DFT results

r2SCAN meta-GGA run on Ba2GaSn6 (space group Fm-3m) finished: interband ε2 (3 eV) = 14, interband ε2 (5 eV) = 4.3
r2SCAN meta-GGA run on Sc5CuIn3 (space group P63/mcm) finished: interband ε2 (0.5 eV) = 79, interband ε2 (0.75 eV) = 45, interband ε2 (1 eV) = 37, interband ε2 (1.25 eV) = 25, interband ε2 (1.5 eV) = 19, interband ε2 (2 eV) = 11
r2SCAN meta-GGA run on La6CoRh2Au (space group R3) finished: interband ε2 (3 eV) = 13, interband ε2 (5 eV) = 6.0
r2SCAN meta-GGA run on ThRh2Ga (space group P63/mmc) finished: interband ε2 (0.5 eV) = 72, interband ε2 (0.75 eV) = 47, interband ε2 (1 eV) = 30, interband ε2 (1.25 eV) = 24, interband ε2 (1.5 eV) = 25, interband ε2 (2 eV) = 19
r2SCAN meta-GGA run on Nb2Ni2Pt (space group P4/mbm) finished: interband ε2 (0.5 eV) = 44, interband ε2 (0.75 eV) = 36, interband ε2 (1 eV) = 34, interband ε2 (1.25 eV) = 30, interband ε2 (1.5 eV) = 24, interband ε2 (2 eV) = 22
r2SCAN meta-GGA run on LaCu3In2 (space group Cmmm) finished: interband ε2 (3 eV) = 9.7, interband ε2 (5 eV) = 7.8
r2SCAN meta-GGA run on Sr3Pt4Zn7 (space group C2/m) finished: interband ε2 (3 eV) = 9.9, interband ε2 (5 eV) = 4.0
r2SCAN meta-GGA run on Sc2Pt4AlSn (space group Amm2) finished: interband ε2 (0.5 eV) = 32, interband ε2 (0.75 eV) = 22, interband ε2 (1 eV) = 26, interband ε2 (1.25 eV) = 27, interband ε2 (1.5 eV) = 25, interband ε2 (2 eV) = 21
r2SCAN meta-GGA run on hexagonal cupric selenide finished: interband ε2 (3 eV) = 2.5, interband ε2 (5 eV) = 8.1
r2SCAN+rVV10 run on La4GeP2S (space group P2/m) finished: interband ε2 (0.5 eV) = 24, interband ε2 (0.75 eV) = 20, interband ε2 (1 eV) = 13, interband ε2 (1.25 eV) = 9.9, interband ε2 (1.5 eV) = 8.5, interband ε2 (2 eV) = 7.5
r2SCAN meta-GGA run on MgTiTa (space group P4/nmm) finished: interband ε2 (3 eV) = 15, interband ε2 (5 eV) = 7.7
r2SCAN meta-GGA run on Zn3In2Ga4 (space group Fmmm) finished: interband ε2 (3 eV) = 6.2, interband ε2 (5 eV) = 1.4
r2SCAN meta-GGA run on NiRuIn2 (space group P4/mmm) finished: interband ε2 (3 eV) = 7.8, interband ε2 (5 eV) = 9.3
r2SCAN meta-GGA run on Ba2SrSbO6 (space group Fm-3m) finished: interband ε2 (0.5 eV) = 5.4, interband ε2 (0.75 eV) = 2.8, interband ε2 (1 eV) = 1.4, interband ε2 (1.25 eV) = 0.49, interband ε2 (1.5 eV) = 0.04, interband ε2 (2 eV) = 0.24
r2SCAN meta-GGA run on Ti3TaIr12 (space group P4/mmm) finished: interband ε2 (3 eV) = 38, interband ε2 (5 eV) = 10
r2SCAN meta-GGA run on Ca3Au9Al2 (space group Immm) finished: interband ε2 (3 eV) = 5.5, interband ε2 (5 eV) = 5.5